DFT results

Within ωB97M-V//ωB97X-D3(BJ), the gas-phase dissociative ionization e⁻ + 1-C4H8 → C2H5 + C2H3⁺ + 2 e⁻ (parent molecule: 1-butene) is found to have a thermochemical threshold at 0 K of 12.70 eV.
Within CCSD(T)//ωB97X-D3(BJ), the gas-phase ion-pair formation e⁻ + ReOF3 → ReF3⁺ + O⁻ + e⁻ (remark: not checked against measurements) is found to have a thermochemical threshold at 0 K of 13.76 eV.
the reaction TeOCl<sub>2</sub>(g) + e⁻ → TeOCl⁺(g) + Cl⁻(g) + e⁻ was studied in PBE0-D3(BJ)//ωB97X-D3(BJ) (remark: not checked against measurements), where its thermochemical threshold at 0 K equals 8.34 eV.
Within r2SCAN-D4//ωB97X-D3(BJ), the gas-phase dissociative electron attachment e⁻ + MgCp(SMe) → MgCp + SMe⁻ (remark: not checked against measurements) is found to have a thermochemical threshold at 0 K of 1.41 eV.
Within CCSD(T)//ωB97X-D3(BJ), the gas-phase ion-pair formation e⁻ + Ni(PMe3) → Ni⁻ + PMe3⁺ + e⁻ (remark: not checked against measurements; some of this molecule's thresholds have a large triples correction; a ground state's spin is unsure) is found to have a thermochemical threshold at 0 K of 8.45 eV.
Within PBE0-D3(BJ)//ωB97X-D3(BJ), the gas-phase ion-pair dissociation e⁻ + Si<sub>3</sub>Cl<sub>8</sub> → SiCl<sub>3</sub>SiCl<sub>2</sub>SiCl<sub>2</sub>⁺ (rearranged) + Cl⁻ + e⁻ (parent molecule: octachlorotrisilane) (remark: not checked against measurements) is found to have a thermochemical threshold at 0 K of 7.91 eV.
the gas-phase dissociative ionization e⁻ + ZnEt2(NCMe) → ZnEt(NCMe)⁺ + C2H5 + 2 e⁻ (NCMe: acetonitrile) was studied in r2SCAN-D4//ωB97X-D3(BJ) (remark: not checked against measurements), where its thermochemical threshold at 0 K equals 7.41 eV.
the gas-phase dissociative electron attachment e⁻ + HfCl4(PMe3) → HfCl3(PMe3) + Cl⁻ was studied in PBE0-D3(BJ)//ωB97X-D3(BJ) (remark: not checked against measurements), where its thermochemical threshold at 0 K equals 1.50 eV.
dissociative electron attachment to gas-phase RuI<sub>2</sub> yielding I⁻ and RuI was studied in ωB97M-V//ωB97X-D3(BJ) (remark: not checked against measurements), where its thermochemical threshold at 0 K equals -0.46 eV.
Within PBE0-D3(BJ)//ωB97X-D3(BJ), the gas-phase dissociative electron attachment e⁻ + Nb(O)Me3 → NbMe3 + O⁻ (remark: not checked against measurements) is found to have a thermochemical threshold at 0 K of 6.48 eV.
the gas-phase ion-pair formation e⁻ + BMe2F → BMe2⁺ + F⁻ + e⁻ was studied in PBE0-D3(BJ)//ωB97X-D3(BJ) (remark: not checked against measurements), where its thermochemical threshold at 0 K equals 9.96 eV.
Within CCSD(T)//ωB97X-D3(BJ), the dissociative attachment process e + RuF₂(CO)₂ → F + RuF(CO)₂⁻ in the gas phase (remark: not checked against measurements; a ground state's spin is unsure) is found to have a thermochemical threshold at 0 K of 0.53 eV.
Within r2SCAN-D4//ωB97X-D3(BJ), the gas-phase dissociative electron attachment e⁻ + IrH(PF3)3 → IrH(PF3)2 + PF3⁻ (remark: not checked against measurements) is found to have a thermochemical threshold at 0 K of 2.46 eV.
Within ωB97M-V//ωB97X-D3(BJ), the gas-phase dissociative ionization e⁻ + SbH2(tBu) → SbH(tBu) + H⁺ + 2 e⁻ (remark: not checked against measurements) is found to have a thermochemical threshold at 0 K of 16.25 eV.
Within B2GP-PLYP-D3(BJ)//ωB97X-D3(BJ), the gas-phase EI fragmentation pathway WH<sub>2</sub>Cl<sub>4</sub> + e⁻ → WH<sub>2</sub>Cl<sub>3</sub> + Cl⁺ + 2e⁻ (remark: not checked against measurements; a structure keeps a stray imaginary mode) is found to have a thermochemical threshold at 0 K of 15.69 eV.
the MoBr<sub>4</sub>⁺ + O + 2e⁻ channel in electron ionization of gaseous MoOBr<sub>4</sub> was studied in ωB97M-V//ωB97X-D3(BJ) (remark: not checked against measurements), where its thermochemical threshold at 0 K equals 12.87 eV.
the LuO⁺ + Cl + 2e⁻ channel in electron ionization of gaseous LuOCl was studied in CCSD(T)//ωB97X-D3(BJ) (remark: not checked against measurements), where its thermochemical threshold at 0 K equals 11.12 eV.
Within PBE0-D3(BJ)//ωB97X-D3(BJ), the reaction ZnCl(NC<sub>4</sub>H<sub>8</sub>)(g) + e⁻ → Zn(NC<sub>4</sub>H<sub>8</sub>)⁺(g) + Cl⁻(g) + e⁻ (ligand: pyrrolidino) (remark: not checked against measurements) is found to have a thermochemical threshold at 0 K of 7.88 eV.
Within r2SCAN-D4//ωB97X-D3(BJ), the Nb(OH)₃⁻ + OH channel of dissociative attachment to Nb(OH)₄ in the gas phase (remark: not checked against measurements) is found to have a thermochemical threshold at 0 K of 4.17 eV.
the gas-phase dissociative ionization e⁻ + TiH2Cl → TiH2 + Cl⁺ + 2 e⁻ was studied in r2SCAN-D4//ωB97X-D3(BJ) (remark: not checked against measurements), where its thermochemical threshold at 0 K equals 17.83 eV.
Within PBE0-D3(BJ)//ωB97X-D3(BJ), the formation of the CH<sub>2</sub>⁺/CN⁻ ion pair in electron collisions with free CH<sub>2</sub>CN molecules (parent molecule: cyanomethyl radical) (remark: not checked against measurements) is found to have a thermochemical threshold at 0 K of 12.72 eV.
Within r2SCAN-D4//ωB97X-D3(BJ), the reaction PFCl<sub>2</sub>(g) + e⁻ → PFCl⁺(g) + Cl⁻(g) + e⁻ (remark: not checked against measurements) is found to have a thermochemical threshold at 0 K of 8.71 eV.
the gas-phase dissociative electron attachment e⁻ + HfF(NMe2)3 → Hf(NMe2)3 + F⁻ was studied in PBE0-D3(BJ)//ωB97X-D3(BJ) (remark: not checked against measurements), where its thermochemical threshold at 0 K equals 3.69 eV.
Within ωB97M-V//ωB97X-D3(BJ), the gas-phase ion-pair formation e⁻ + Ga(OMe) → Ga⁺ + OCH3⁻ + e⁻ (remark: not checked against measurements) is found to have a thermochemical threshold at 0 K of 8.47 eV.
the gas-phase dissociative ionization e⁻ + GaMe(vinyl) → GaMe + C2H3⁺ + 2 e⁻ was studied in PBE0-D3(BJ)//ωB97X-D3(BJ) (remark: not checked against measurements), where its thermochemical threshold at 0 K equals 10.48 eV.
the SiHBr⁺ + H + 2e⁻ channel in electron ionization of gaseous SiH<sub>2</sub>Br was studied in PBE0-D3(BJ)//ωB97X-D3(BJ) (remark: not checked against measurements), where its thermochemical threshold at 0 K equals 11.43 eV.
Within ωB97M-V//ωB97X-D3(BJ), dissociative electron attachment to gas-phase CFBr<sub>2</sub> yielding Br⁻ and CFBr (remark: not checked against measurements) is found to have a thermochemical threshold at 0 K of -1.43 eV.
Within r2SCAN-D4//ωB97X-D3(BJ), the gas-phase dissociative electron attachment e⁻ + Si(vinyl)F2 → Si(vinyl)F⁻ + F (remark: not checked against measurements) is found to have a thermochemical threshold at 0 K of 4.30 eV.
Within PBE0-D3(BJ)//ωB97X-D3(BJ), dissociative electron attachment to gas-phase SnH(CF<sub>3</sub>) yielding H⁻ and Sn(CF<sub>3</sub>) (remark: not checked against measurements) is found to have a thermochemical threshold at 0 K of 1.91 eV.
the reaction WCl<sub>5</sub>(OH<sub>2</sub>)(g) + e⁻ → WCl<sub>4</sub>(OH<sub>2</sub>)⁻(g) + Cl(g) was studied in B2GP-PLYP-D3(BJ)//ωB97X-D3(BJ) (remark: not checked against measurements), where its thermochemical threshold at 0 K equals 0.72 eV.
the gas-phase dipolar dissociation e⁻ + Pd(OAc) → Pd⁺ + OAc⁻ + e⁻ was studied in r2SCAN-D4//ωB97X-D3(BJ) (remark: not checked against measurements), where its thermochemical threshold at 0 K equals 8.47 eV.
the gas-phase dissociative ionization e⁻ + Si(O)HBr → Si(O)H + Br⁺ + 2 e⁻ was studied in ωB97M-V//ωB97X-D3(BJ) (remark: not checked against measurements), where its thermochemical threshold at 0 K equals 15.40 eV.